Ti7TaN8 in Fm-3m was studied in the RPA on the rivals' mixture (on r²SCAN's orbitals), where its E$_{RPA}$(compound) − E$_{RPA}$(competing phases) equals 16 meV per atom.
HgBeS2 in I-42d was studied in the RPA on the rivals' mixture (on r²SCAN's orbitals), where its E$_{RPA}$(compound) − E$_{RPA}$(competing phases) equals 44 meV per atom.
CdSiN2 in Pna21 was studied in the RPA on the rivals' mixture (on r²SCAN's orbitals), where its E$_{RPA}$(compound) − E$_{RPA}$(competing phases) equals 38 meV per atom.
Within the RPA on the rivals' mixture (on r²SCAN's orbitals), TaMoN in P4/nmm, #129 is found to have an E$_{RPA}$(compound) − E$_{RPA}$(competing phases) of 7 meV per atom.
Within the RPA on the rivals' mixture (on r²SCAN's orbitals), BaPd$_{2}$P$_{4}$ in I4/mmm, #139 is found to have an E$_{RPA}$(compound) − E$_{RPA}$(competing phases) of 50 meV per atom.
Within the RPA on the rivals' mixture (on r²SCAN's orbitals), Sc$_{6}$AsS$_{5}$ in C2/m, #12 is found to have an E$_{RPA}$(compound) − E$_{RPA}$(competing phases) of 14 meV per atom.
Within the RPA on the rivals' mixture (on r²SCAN's orbitals), ordered Mg$_{0.8}$Zn$_{0.2}$O in I4/m, #87 is found to have an E$_{RPA}$(compound) − E$_{RPA}$(competing phases) of 21 meV per atom.
MnP-type RhAs was studied in the RPA on the rivals' mixture (on r²SCAN's orbitals), where its E$_{RPA}$(compound) − E$_{RPA}$(competing phases) equals 2 meV per atom.